Simulation summary

a-In–Ga–Zn–O with cation ratio In:Ga:Zn = 1:1:4, O atom (bonded to 1 In and 3 Zn; 3.87 Å from the defect) at interstitial H (charge -1; as a hydroxyl; nearest metals Zn at 2.5 Å, In at 2.6 Å, Zn at 2.9 Å, In at 2.9 Å and Zn at 3.4 Å); HSE06 on r2SCAN geometries (remark: such values missed their lab check; a learned potential made the glass; metals trap two of the electrons, and in HSE06 such forms are almost never as stable as charge +1; includes a lasting rearrangement of the glass); nuclear quadrupole coupling constant C_Q of ¹⁷O -3.34 MHz
H-decorated V_Ga near the Al2O3/GaN(0001) interface, at a depth of 0.8 Å in GaN, measured from interface 1 between its Ga face (0001) and Al2O3; r2SCAN (remark: one site in one model; includes a wider rearrangement of the stack; the same calculation in HSE06 missed its lab check); thermodynamic charge transition level ε(+4/+3) referenced to the GaN valence band maximum 0.20 eV; thermodynamic charge transition level ε(+3/+2) referenced to the GaN valence band maximum 0.70 eV; thermodynamic charge transition level ε(+2/-1) referenced to the GaN valence band maximum 0.79 eV
gaseous 4-ClC6H4NH2, name: 4-chloroaniline; G0W0@ωB97X-D3(BJ)//ωB97X-D3(BJ); binding energy of occupied level 7 counted down from the HOMO, degenerate levels counted once 13.1 eV; binding energy of occupied level 8 counted down from the HOMO, degenerate levels counted once 13.6 eV; binding energy of occupied level 9 counted down from the HOMO, degenerate levels counted once 14.7 eV; binding energy of occupied level 10 counted down from the HOMO, degenerate levels counted once 15.0 eV; binding energy of occupied level 11 counted down from the HOMO, degenerate levels counted once 15.1 eV; binding energy of occupied level 12 counted down from the HOMO, degenerate levels counted once 16.1 eV
SiH3Cl* → SiH2Cl* + H* on Ni/Si-terminated NiSi(111) with 1.3 iPr-amd per nm², 1.54 nm² cell, iPr-amd: N,N'-diisopropylacetamidinate; RPBE//rev-vdW-DF2 (remark: an adsorbed state may be short-lived; getting through the layer probably has a higher barrier; no saddle, as the path falls straight to the products; the reactant is unbound in this method, so this means little); Ea along the proposed path (from the adsorbed reactant) 1.01 eV
pristine (100) facet of Cu, ordered monolayer of the amine C10H6F17N (R-NH2 → RNH2*, R = 1H,1H,2H,2H-perfluorodecyl), 2.63 molecules/nm², 1 per cell; r2SCAN+rVV10 on rev-vdW-DF2 geometries (remark: not checked against measurements); energy change per molecule on reaction of the gas with the uncoated surface (negative if energy is released) -1.82 eV; WF of the uncoated surface 4.67 eV
alpha-beryllium oxide, La_Be, charge state +1; PBEsol (partly with r2SCAN force constants) + T-matrix (remark: not checked against measurements; the defect's scattering is probably a little low; a charged defect's resonance can depend on the cell's size); frequency of the lowest phonon-scattering resonance, sharp or broad, determined from scattering phase shifts 2.6 THz
isolated Au atom on the clean (10-10) surface of wurtzite-phase ZnO; r2SCAN+rVV10 (remark: this method missed its lab check on barriers); adatom migration barrier for hopping in the most favorable direction 0.272 eV; hopping diffusion barrier along the second easiest direction 0.588 eV
4H-SiC in P63mc, interstitial Mo, 4H polytype, charge +2, spin 1, about Cs symmetry, nucleus: Si with 4 C at 1.88 to 1.89 Å, 3.66 Å from the atom with the most spin, mean of 2 alike; HSE06 (remark: the ground state is unsure; the isotropic part lacks core polarization); smallest-magnitude principal value of the ²⁹Si hyperfine tensor -3.95 MHz; intermediate-magnitude principal value of the ²⁹Si hyperfine tensor -4.14 MHz; largest-magnitude principal value of the ²⁹Si hyperfine tensor -6.31 MHz
a C dangling bond (backed by three Si, a C adatom over a second-layer C) with added H near the interface of nitrided SiO2 on the polar faces of 4H-SiC, 0.4 Å into the amorphous SiO2 from interface 1, the Si face, (0001), of 4H-SiC against nitrided SiO2; HSE06 (remark: one site in one model; a lower structure may be missing; the defect moves or rebonds away from this site; a nearby site is lower; a lower state of another sort isn't counted; this method missed its lab check); +2/+1 trap level above the valence band edge of 4H-SiC 0.09 eV
wurtzite gallium nitride, Sn_Ga–H_i, total magnetic moment 0 μB for q = +2 and 1 μB for q = +1, metastable configuration at q = +2; DD-r2SCAN (remark: one charge is never the lowest (negative U); the pair isn't bound at some charges); charge-state transition level (+1/+2) referenced to the VBM 2.55 eV; charge-state transition level (+1/+2) under the CBM 1.15 eV
zinc blende GaN with Be on 12.5% of the cation sites and Hf on 12.5% of the cation sites, stress-free, one quasi-random Ga36Be6Hf6N48 cell; HSE06 on r2SCAN+rVV10 geometries (remark: this method missed its lab check); calculated bandgap energy (counting any defect levels) 3.29 eV
tantalum hemicarbide (Ta2C) in P-3m1, No. 164, Os_C, chemical potentials bounded by the elemental phases or spontaneous vacancy formation, competing compounds not considered; RPBE on r2SCAN geometries (remark: not checked against measurements); solution energy of Os under Ta-rich conditions, relative to bulk Os 5.35 eV; solution energy of Os under C-rich conditions, relative to bulk Os 7.33 eV
MFM capacitor at V = 0 (film: Pca21 Hf0.5Zr0.5O2 (001), both electrodes: RuO2 (100) with O termination), 8 cation planes thick, ordered alloy, rutile RuO2 strained to fit the film, abrupt single-domain model, polarization counted from cubic fluorite, with 1/2 O added for each outermost cation at its top interface, polarized toward the top interface, at the interface that the polarization points away from; r2SCAN+rVV10 (remark: not checked against measurements); O(film)–Ru(electrode) contacts per unit interface area 7.6 per nm²; minimum distance between O in the film and Ru in the electrode 1.78 Å; mean interfacial bond length between film O and electrode Ru 1.88 Å; Hf(film)–O(electrode) contacts per unit interface area 6.3 per nm²; minimum distance between Hf in the film and O in the electrode 2.16 Å; mean interfacial bond length between film Hf and electrode O 2.39 Å
thermal ALD of TiSi2 on Si/Ti-terminated C54-TiSi2(131) (axes a < b < c) from Ti(N(CH3)2)4, then SiHCl3, then H2, doses: 10 Pa for 2 s then 100 Pa for 10 s then 100 Pa for 10 s, with 5 s purges; a mean-field microkinetic model on optB88-vdW//rev-vdW-DF2 (worse than guessing on published processes) (remark: this model missed its lab check; the model has no sink for the precursor's carbon, so any that stays limits growth; some by-products' volatility is assumed; saturation is unsure, as dense layers rebuild the surface; etching, with solid TiN favoured; that may be false, as this functional puts deposition too far uphill; the amount may depend on the film's assumed reach; etching may be this functional's error); net growth per cycle (GPC) of Si at 400 °C -7.3 atoms/nm²; net growth per cycle (GPC) of Ti at 400 °C -3.7 atoms/nm²
gaseous HfH(NMe2)2, name: bis(dimethylamido)hydridohafnium; CCSD(T)//ωB97X-D3(BJ) (remark: not checked against measurements); vertical ionization energy 5.86 eV; adiabatic IP 5.73 eV; vertical electron detachment energy of the anion 0.41 eV
Al(CH3CH(CH2)CH3)2Cp adsorbed on Al/Cu-terminated θ-CuAl2(101); r2SCAN+rVV10//rev-vdW-DF2 (remark: the same calculation in rev-vdW-DF2 missed its lab check); formation energy referenced to the free CpAl(CH3CH(CH2)CH3)2 molecule -1.61 eV; formation energy referenced to solid Al and gas-phase CH4 and H2 10.65 eV
the reaction NiCl2* → NiCl* + Cl* on Al/Ni-terminated NiAl(110) precovered with 5.3 C2H5 per nm², 0.94 nm² cell; RPBE//rev-vdW-DF2 (remark: this method puts whole depositions too far uphill; the layer rearranges into a lower form than its reference; an adsorbed state may be short-lived; the layer has a lower arrangement that the search missed); reaction energy at infinite separation of the adsorbed species -1.09 eV
lone Zr adatom at a square-microfaceted A step on Rh(111); PBEsol; total-energy difference, adatom at the base of the step minus adatom on the terrace -1.088 eV
O vacancy with added F near the amorphous HfO2/amorphous Al2O3 interface, 0.1 Å into the a-Al2O3 from interface 1; HSE06 (remark: one site in one model; includes a wider rearrangement of the stack; not checked against measurements); binding energy relative to interstitial F 5.2 Å into amorphous HfO2, bound positive, Fermi level at the amorphous HfO2 conduction band edge -2.09 eV
clean Cu2O(111), C atom (in C2H5; bonded to 3 H and C) of reacted GaEt3 (split into C4H10Ga (on O) and C2H5CuO (with CuO from the slab, with no bond to the surface)), adsorbate coverage of 0.81 per nm²; HSE06 ΔSCF on r2SCAN+rVV10 geometries (remark: its lab check passed, but had no case like this; another termination may be more stable; the surface is metastable, as it has a lower form; includes a rearrangement of the slab; other products may be lower); C 1s BE (vs. E_vac of the adsorbate-free surface, one-point calibration to experiment) 289.60 eV
bare surface of noncrystalline Al2O3, etch step CF3I(g) → CF3 (on 1 O) + I (on 1 Al), with the surface's O-Al and O-Al formed, and O-Al parted (CF3I breaking its C-I bond), lateral cell size: 1.11 nm²; transition-state theory on HSE06-D3(BJ)//r2SCAN+rVV10 (remark: not checked against measurements; one patch of a glass that a learned potential made); log base 10 of the number of barrier crossings per second per open site from the gas at 25 °C and 1 Torr -15.6; log base 10 of the number of barrier crossings per second per open site from the gas at 250 °C and 1 Torr -8.3; log base 10 of the number of barrier crossings per second per open site from the gas at 600 °C and 1 Torr -4.2; log₁₀[k(25 °C)/s⁻¹] for reaction from the adsorbed complex -13.4; log₁₀[k(250 °C)/s⁻¹] for reaction from the adsorbed complex -2.3; log₁₀[k(600 °C)/s⁻¹] for reaction from the adsorbed complex 3.7
gallium antimonide (GaSb) in F-43m, No. 216, relaxed (111)[11-2] shear, constant hydrostatic P = 8 GPa, stress and strain measured from the pressurized state; r2SCAN; strain enthalpy ΔH at shear strain γ = 21% 75.7 meV atom⁻¹; strain enthalpy ΔH at shear strain γ = 24.5% 94.6 meV atom⁻¹; strain enthalpy ΔH at shear strain γ = 28% 113.2 meV atom⁻¹
amorphous Ga-Zn oxide (Ga:Zn = 1:5), nearest metal to an H on metal at an O vacancy holding one H (charge -1; with two electrons trapped on metals); LAK ΔSCF on r2SCAN geometries (remark: not checked against measurements; a learned potential made the glass; without the cell's charged background, about 0.2 eV higher per unit of positive charge; some sites may ionize in a larger cell; some sites aren't minima in HSE06; most sites are probably less stable than at charge +1); mean shift in Zn 2p core-electron binding energy (ΔCEBE) across 19 sites where the atom is zinc, measured from that element's average in the defect-free film 0.07 eV; Zn 2p binding energy minus its mean value in the defect-free film (minimum over 19 Zn sites) -0.43 eV; Zn 2p binding energy minus its mean over Zn atoms in the defect-free film, highest of 19 sites where the atom in question is Zn 0.46 eV; Zn 2p core-level binding energy shift relative to the Zn average in the defect-free film, averaged over the 4 sites bonded to 2 O and 1 H 0.21 eV; Zn 2p core-level binding energy shift relative to the Zn average in the defect-free film, averaged over the 14 sites bonded to 3 O and 1 H 0.03 eV
interphase-boundary diffusion of Hf along coincidence-matched Ru(0001)/Ti-terminated TiN(111), commensurate 16:13 interface supercell, rotated 13.9°, TiN strained 0.3%/0.3%; PBEsol (remark: the same calculation in r2SCAN missed its lab check; an idealized interface); segregation energy relative to the most stable site in bulk Ru (negative = favourable) -0.29 eV